First-principles data

HSE gives titanium on the hafnium site in Ti2HfCaO7 (P-1) (crystallographic site 2i, (x, y, z) = (0.5, 0.76, 0.97)) (remark: further charges may be stable) a transition level above valence band (+4/0) of 1.25 eV and a transition level below conduction band (+4/0) of 3.38 eV.
DD-RSH-CAM predicts that silver on the cadmium site in CdAg2SiS4 (Pmn2_1) (remark: further charges may be stable) has a transition level above valence band (0/-1) of 0.40 eV and a transition level below conduction band (0/-1) of 2.34 eV.
HSE gives the aluminum-boron pair (Al_B–B_N) in hexagonal boron nitride a transition level above valence band (+2/+1) of 0.88 eV, a transition level below conduction band (+2/+1) of 4.67 eV, a transition level above valence band (+1/0) of 1.63 eV, a transition level below conduction band (+1/0) of 3.92 eV, a transition level above valence band (0/-1) of 3.47 eV and a transition level below conduction band (0/-1) of 2.09 eV.
r²SCAN predicts that the germanium-hydrogen pair (Ge_Si–H_i) in beta-silicon nitride (P6_3/m) has a transition level above valence band (+1/-1) of 2.32 eV.